Calculated properties

## Ta(CH3O)5 + AlCl3 → Ta(CH3O)4Cl + Al(CH3O)Cl2 (gas-phase ligand exchange)
r²SCAN-D4//ωB97X-D3(BJ) results
remark: not checked against measurements
enthalpy of reaction at 298 K: -16.6 kJ mol⁻¹

## oxidative addition reaction RhCl(CO)2 + HBr → RhHBrCl(CO)2 in the gas phase
ωB97M-V//ωB97X-D3(BJ) results
remark: this method missed its lab check on transition metals' reaction enthalpies
enthalpy of reaction at 298 K: -61.8 kJ mol⁻¹
ΔG_rxn (100 °C, 1 bar): -8.0 kJ mol⁻¹
ΔG_rxn (200 °C, 1 bar): 6.8 kJ mol⁻¹
ΔG_rxn (300 °C, 1 bar): 21.5 kJ mol⁻¹
ΔG_rxn (400 °C, 1 bar): 36.2 kJ mol⁻¹